monoclinic CaGa2O4
functional: HSE06
assured HSE06 electron DOS effective mass: 0.38 mₑ
HSE06 minimum same-k energy spacing from the lowest conduction band to the next near the conduction band minimum (up to 5 eV): 1.70 eV

MgZnGeO4 (Imma, No. 74)
functional: HSE06
assured HSE06 electron DOS effective mass: 0.30 mₑ
HSE06 minimum same-k energy spacing from the lowest conduction band to the next near the conduction band minimum (up to 5 eV): 2.30 eV